Computed values

formula & functional & remark & shortest W(adsorbate)–W(surface) bond length [Å] & smallest bond length between C of the adsorbate and W of the surface [Å] & tungsten–carbon bond length in the adsorbate [Å] & d$_{max}$(C-C) within the adsorbate [Å] \\
\hline
W(cyclo[CCHCHCHCHCH]) adsorbed on W(110) & rev-vdW-DF2 & an adsorbate's ring lies on the surface, and has nearly left its metal & 2.50 & 2.18 & 2.12 & 1.48 \\